DFT results

1. YScAl4N6 in Cm, No. 8, C-on-N substitution (CN) (next to 2 Al), x_C = 5.56%: PBE total spin moment per cell 0.998 Bohr magnetons, largest single-site spin moment (m_max) 0.307 Bohr magnetons
2. MgZn2O3 in P3m1, No. 156, Cu-on-Zn substitution (CuZn) (site 1 of 4), site fraction 1/12: BLYP total spin moment per cell 1 Bohr magnetons, largest single-site spin moment (m_max) 0.554 Bohr magnetons
3. HfZrGe2O8 in I-4, Sb substituting for Ge (site 1 of 2), 1 in 4: PBEsol total spin moment per cell 0.935 Bohr magnetons, largest single-site spin moment (m_max) 0.244 Bohr magnetons
4. brizziite (NaSbO3), neutral Sb vacancy defect (VSb), 40-atom host supercell: SCAN total spin moment per cell 5 Bohr magnetons, largest single-site spin moment (m_max) 0.647 Bohr magnetons
5. GaIn3O6 in R3, No. 146, neutral interstitial F (F_i), 40-atom host supercell: PBEsol total spin moment per cell 1 Bohr magnetons, largest single-site spin moment (m_max) 0.136 Bohr magnetons
6. Sc2InN3 in Immm, neutral Sc vacancy, 30-atom cell: rSCAN (remark: doubtful: the moment doesn't fit the electron count, so bands are partly filled on this k-mesh) total spin moment per cell 2.821 Bohr magnetons, largest single-site spin moment (m_max) 0.265 Bohr magnetons
7. ZB InAs, Mg-on-In substitution (MgIn), x_Mg = 25%: PBE (remark: doubtful) total spin moment per cell 0.341 Bohr magnetons, largest single-site spin moment (m_max) 0.032 Bohr magnetons
8. In4AsN3 in P-43m, Sn substituting for N, 1 in 12: PBE (remark: doubtful: the moment doesn't fit the electron count, so bands are partly filled on this k-mesh) total spin moment per cell 0.556 Bohr magnetons, largest single-site spin moment (m_max) 0.093 Bohr magnetons
9. Al2PSb in R3m, No. 160, neutral P vacancy defect (VP), 28-atom host supercell: r2SCAN (remark: doubtful) total spin moment per cell 0.250 Bohr magnetons, largest single-site spin moment (m_max) 0.016 Bohr magnetons
10. InSi2VO8 in I-4m2, No. 119, neutral vanadium on the Si site (site 1 of 2), 36-atom host supercell: PBE+U total spin moment per cell 1 Bohr magnetons, largest single-site spin moment (m_max) 0.728 Bohr magnetons
11. In3GaN4 in Pm, neutral Ga vacancy, 32-atom cell: optB88-vdW total spin moment per cell 2.999 Bohr magnetons, largest single-site spin moment (m_max) 0.649 Bohr magnetons
12. CdZn5O6 in Pmm2, No. 25, Cu-on-Zn substitution (CuZn) (site 1 of 3), site fraction 1/10: PBE total spin moment per cell 1.063 Bohr magnetons, largest single-site spin moment (m_max) 0.582 Bohr magnetons
13. MgZnO2 in P3m1, No. 156, N-on-O substitution (NO) (next to 3 Mg and 1 Zn), 5.56% N doping, +0.8% biaxial strain in the (0001) plane: PBE total spin moment per cell 0.999 Bohr magnetons, largest single-site spin moment (m_max) 0.408 Bohr magnetons
14. SnGeSe4 in I-4, No. 82, In-on-Sn substitution (InSn), +1.5% (001) epitaxial strain, dopant fraction 1/5: PBE total spin moment per cell 0.919 Bohr magnetons, largest single-site spin moment (m_max) 0.055 Bohr magnetons
15. Ga3B4As7 in Cm, neutral As vacancy (site 5 of 7), 42-atom cell: PBEsol+D3(BJ) (remark: doubtful: the moment doesn't fit the electron count, so bands are partly filled on this k-mesh) total spin moment per cell 0.672 Bohr magnetons, largest single-site spin moment (m_max) 0.103 Bohr magnetons
16. Cd5S2SeTe2 in Cm, No. 8, As-on-Te substitution (AsTe) (site 2 of 2), site fraction 1/6: r2SCAN (remark: doubtful: the moment doesn't fit the electron count, so bands are partly filled on this k-mesh) total spin moment per cell 0.542 Bohr magnetons, largest single-site spin moment (m_max) 0.075 Bohr magnetons
17. BiSbSeTe2, Pb-on-Bi substitution (PbBi) in a sheet, site fraction 1/4: PBE (remark: doubtful: the moment doesn't fit the electron count, so bands are partly filled on this k-mesh) total spin moment per cell 0.819 Bohr magnetons, largest single-site spin moment (m_max) 0.071 Bohr magnetons
18. Ga4Al2P3As3 in P3m1, No. 156, Ge-on-P substitution (GeP) (site 3 of 3), site fraction 1/9: rSCAN (remark: doubtful) total spin moment per cell 0.249 Bohr magnetons, largest single-site spin moment (m_max) 0.019 Bohr magnetons
19. Ge2SiN4 in I-42d, No. 122, In-on-Si substitution (InSi), site fraction 1/4: LAK total spin moment per cell 1 Bohr magnetons, largest single-site spin moment (m_max) 0.092 Bohr magnetons
20. BaTiO3 in Amm2, neutral O vacancy (next to 2 Ti), 30-atom cell: PBEsol (remark: doubtful) total spin moment per cell 0.215 Bohr magnetons, largest single-site spin moment (m_max) 0.040 Bohr magnetons
21. layered LiCoO2 in R-3m, Pb substituting for Li, under +2% of biaxial strain in the (0001) plane, 6.25% Pb: PBE (remark: doubtful: the moment doesn't fit the electron count, so bands are partly filled on this k-mesh) total spin moment per cell 0.642 Bohr magnetons, largest single-site spin moment (m_max) 0.074 Bohr magnetons
22. α-Si3N4 in P31c, neutral N vacancy (site 4 of 4), 28-atom cell: PBEsol total spin moment per cell 0.999 Bohr magnetons, largest single-site spin moment (m_max) 0.106 Bohr magnetons
23. C in Fmmm, No. 69, neutral interstitial H (H_i), 24-atom host supercell: rev-vdW-DF2 (remark: doubtful) total spin moment per cell 0.377 Bohr magnetons, largest single-site spin moment (m_max) 0.033 Bohr magnetons
24. Al3NO3 in R-3m, No. 166, C-on-N substitution (CN), site fraction 1/4: PBE+D3(BJ) (remark: doubtful) total spin moment per cell 1 Bohr magnetons